Calculated properties

RPBE gives interstitial N at the 1/2⟨111⟩ screw dislocation in Fe in Im-3m (Burgers vector 1/2⟨111⟩, line along ⟨111⟩, one defect per 7.4 Å of line) (remark: functionals differ widely in iron) a Hirshfeld-projected atomic moment of nitrogen at the dislocation core of 0.05 μB.